Computed values

formula & theory & remark & result \\
\hline
Fm-3m Au(100) on I41/amd Mg2NF(001) & r2SCAN+rVV10 & - & closest atomic contact across the interface 2.39 Å; interface dipole Δ 1.76 eV \\
Zn0.375Cd0.625Se/Zn0.25Cd0.4375Mg0.3125S0.625Se0.1875Te0.1875 interface on InP(001) & HSE06 + spin-orbit coupling & - & conduction band offset Ec(second layer) − Ec(first layer) 0.370 eV; valence band offset Ev(first layer) − Ev(second layer) 0.0103 eV; calculated band gap of the first layer 1.62 eV; calculated band gap of the second layer 2.00 eV \\
orthorhombic Cu2CdSiS4(010) with a cubic NbN(100) overlayer & r2SCAN+rVV10 with HSE06 band edges & this method failed a lab check: a barrier's change between two metals on one substrate & n-SBH 0.396 eV; p-SBH 1.96 eV \\
KTaO3/SrZr0.75Ge0.25O3 interface on SrSnO3(001) & a dielectric-dependent hybrid + spin-orbit coupling & - & valence band offset Ev(first layer) − Ev(second layer) 0.205 eV; calculated band gap of the first layer 3.66 eV; calculated band gap of the second layer 5.99 eV \\
orthorhombic W2C(101) covered by TaN(10-11) (P-62m) & r2SCAN+rVV10 & - & work of separation 3.54 J/m²; closest atomic contact across the interface 2.05 Å; contact potential across the interface -0.458 eV \\
tetragonal BaTiO3(110)/cubic BP(110) heterojunction & r2SCAN+rVV10 with HSE06 band edges & - & valence band offset Ev(film) − Ev(substrate) -2.76 eV; conduction band offset Ec(film) − Ec(substrate) -1.43 eV \\
cubic Ge(100) covered by cubic SnTe(100) & r2SCAN+rVV10 & - & work of separation 0.916 J/m²; closest atomic contact across the interface 2.67 Å; interface dipole Δ -0.276 eV \\
triclinic Mg2V2O7(001) covered by cubic Al(110), coincidence cell 3 & r2SCAN+rVV10 & this method failed a lab check: work of separation & work of separation 1.11 J/m² \\